Task: estimate the RPA@PBEsol result for Ni3AuC [Pm-3m] (remark: doubtful: it includes the strain energy of another functional's geometry).
Answer: energy of formation 0.1 eV per atom